Computed values

## t-ZrO₂ (101) slab in vacuum (P42/nmc, 6 cation layers), Miller indices based on a 3.6 × 3.6 × 5.2 Å unit cell, unpassivated, 2 Dy_Zr + 1 V_O per 45 Å² cell, Dy in the first subsurface cation layer
LDA on r²SCAN+rVV10 geometries results
remark: not checked against measurements
solution energy (taking up bixbyite Dy2O3 and giving off monoclinic ZrO2): -0.623 eV per Dy
change on doping in the vacuum-level step (face near the dopants minus far face): -0.94 eV